Calculated properties

Crystal & Case & Method & Remark & Enthalpy relative to the separated reactants at 298 K [kJ/mol] \\
\hline
product complex (PC) for the ligand exchange Al(CH$_3$)$_2$Cl(g) + Zn(C$_2$H$_5$)$_2$(g) → Al(C$_2$H$_5$)(CH$_3$)$_2$(g) + Zn(C$_2$H$_5$)Cl(g) & singlet & r2SCAN-D4//ωB97X-D3(BJ) & not checked against measurements & -72.4 \\
product complex (PC) for the ligand exchange TaBr$_5$(g) + Al(C$_2$H$_5$)$_3$(g) → Ta(C$_2$H$_5$)Br$_4$(g) + Al(C$_2$H$_5$)$_2$Br(g) & singlet & PBE0-D3(BJ)//ωB97X-D3(BJ) & not checked against measurements & -125.5 \\
the reactant complex of the gas-phase reaction Ru(chd)(CO)2 + HOSiH2OSiH2OH → RuH(OSiH2OSiH2OH)(chd)(CO)2 & singlet; second reactant: a molecular model of a pair of neighbouring silanols; surface modeled: silica; chd: 1,3-cyclohexadiene & ωB97M-V//ωB97X-D3(BJ) & not checked against measurements & -127.6 \\
pre-reactive complex in the gas-phase insertion reaction of NbBr$_5$ with SiH$_2$ to give Nb(SiH$_2$Br)Br$_4$ & singlet & r2SCAN-D4//ωB97X-D3(BJ) & not checked against measurements & -130.0 \\
reactant complex of the gas-phase oxidative addition Ir(C2H4)Cp + HCl → IrH(C2H4)CpCl & singlet & PW6B95-D3(BJ)//ωB97X-D3(BJ) & not checked against measurements & -44.4 \\
product complex (PC) for the ligand exchange TaI$_5$(g) + Al(C$_2$H$_5$)$_3$(g) → Ta(C$_2$H$_5$)I$_4$(g) + Al(C$_2$H$_5$)$_2$I(g) & singlet & r2SCAN-D4//ωB97X-D3(BJ) & not checked against measurements & -90.9 \\
gas-phase RhCl₃···BH₃ adduct formed prior to ligand exchange to RhHCl₂ and BH₂Cl & singlet & r2SCAN-D4//ωB97X-D3(BJ) & not checked against measurements; a ground state's spin is unsure & -119.9 \\
intermediate of the gas-phase reaction HfI4 + HOSiH2OSiH2OH → Hf(OSiH2OSiH2OH)I3 + HI & singlet, whose only reacting bonds are the old Hf-I and the old H-O and the new Hf-O and the new H-O; path: proton relay through the neighboring OH; second reactant: a molecular model of a pair of neighbouring silanols; surface modeled: silica & ωB97M-V//ωB97X-D3(BJ) & not checked against measurements & -59.8 \\
the product complex of the gas-phase abstraction MoI4 + H → MoI3 + HI & quartet & PBE0-D3(BJ)//ωB97X-D3(BJ) & not checked against measurements & -92.4 \\
entrance complex for the Ir(CO)$_3$ + HCl abstraction channel of the gas-phase H + IrCl(CO)$_3$ reaction & doublet & ωB97M-V//ωB97X-D3(BJ) & not checked against measurements; strong spin-orbit coupling is left out & -151.2 \\
reactant complex of the gas-phase reaction CoCp(CO) + HOSiH2OSiH2OH → CoH(OSiH2OSiH2OH)Cp(CO) & triplet; second reactant: a molecular model of a pair of neighbouring silanols; surface modeled: silica & PBE0-D3(BJ)//ωB97X-D3(BJ) & not checked against measurements & -47.7 \\
reactant complex of the gas-phase protolysis MoO2Br2 + CH3CH(CH3)OH → MoO2(CH3CH(CH3)O)Br + HBr & singlet & PBE0-D3(BJ)//ωB97X-D3(BJ) & not checked against measurements & -46.9 \\
the product complex of the gas-phase ligand exchange TiCl4 + AlH(CH3)2 → TiHCl3 + Al(CH3)2Cl & singlet & ωB97M-V//ωB97X-D3(BJ) & not checked against measurements & -91.9 \\
pre-reactive complex for gas-phase ligand exchange between Ga(CH$_3$)$_3$ and Al(CH$_3$)$_2$Cl to form Ga(CH$_3$)$_2$Cl and Al(CH$_3$)$_3$ & singlet & PBE0-D3(BJ)//ωB97X-D3(BJ) & not checked against measurements & -67.3 \\
pre-reactive complex for gas-phase ligand exchange between IrF$_6$ and Al(CH$_3$)$_2$Cl to form IrClF$_5$ and Al(CH$_3$)$_2$F & quartet & ωB97M-V//ωB97X-D3(BJ) & not checked against measurements; strong spin-orbit coupling is left out & -195.9 \\
intermediate in the gas-phase addition of BH$_3$ to MoOCl$_4$ to form MoH(BH$_2$O)Cl$_4$ & singlet, with both the old and the new bonds & r2SCAN-D4//ωB97X-D3(BJ) & not checked against measurements & -58.1 \\
reactant complex of the gas-phase reaction Si(CH3)2(N(CH3)2)2 + B(OH)(OSiH3)2 → Si(CH3)2(N(CH3)2)(OB(OSiH3)2) + HN(CH3)2 & singlet; second reactant: a molecular model of boron's hydroxyl; surface modeled: silica & r2SCAN-D4//ωB97X-D3(BJ) & not checked against measurements & -43.6 \\
product complex of the gas-phase reaction HfCpCl3 + Si(OSiH3)3 → HfCpCl2 + SiCl(OSiH3)3 & doublet; second reactant: a molecular model of an E′ centre, which is a threefold Si with an unpaired electron; surface modeled: silica & ωB97M-V//ωB97X-D3(BJ) & not checked against measurements; strong spin-orbit coupling is left out & -69.1 \\
pre-reactive complex for the protonolysis reaction NbCl$_5$ + CH$_3$OH → Nb(CH$_3$O)Cl$_4$ + HCl in the gas phase & singlet & PBE0-D3(BJ)//ωB97X-D3(BJ) & not checked against measurements & -73.0 \\
reactant complex of the gas-phase reaction CoCp(CO) + SiH3OH → CoH(OSiH3)Cp(CO) & triplet; second reactant: a molecular model of a lone silanol, in its smallest model; surface modeled: silica & PBE0-D3(BJ)//ωB97X-D3(BJ) & not checked against measurements & -27.0 \\
precursor complex for the gas-phase AlCl₃ + SiCl₂ → Al(SiCl₃)Cl₂ insertion & singlet & r2SCAN-D4//ωB97X-D3(BJ) & not checked against measurements & -89.7 \\
intermediate species in the vapor-phase ligand exchange of WOF$_4$ with BH$_3$ producing WH(O)F$_3$ and BH$_2$F & singlet, with both the old and the new bonds & r2SCAN-D4//ωB97X-D3(BJ) (ωB97X-V for some structures) & not checked against measurements & -48.3 \\
prereaction complex for SiCl$_3$(CH$_2$CH$_2$CH$_3$)(g) + Si(O)(OSiH$_3$)$_3$(g) → SiCl$_3$(CH$_2$CHCH$_3$)(g) + Si(OH)(OSiH$_3$)$_3$(g) & doublet; second reactant: a molecular model of a non-bridging oxygen, which is an Si-O radical; surface modeled: silica & ωB97M-V//ωB97X-D3(BJ) & not checked against measurements & -26.7 \\
pre-reactive complex for gas-phase ligand exchange between Al(CH$_3$)$_2$Cl and SiH$_2$Cl$_2$ to form Al(CH$_3$)Cl$_2$ and SiH$_2$ClCH$_3$ & singlet & r2SCAN-D4//ωB97X-D3(BJ) & not checked against measurements & -30.6 \\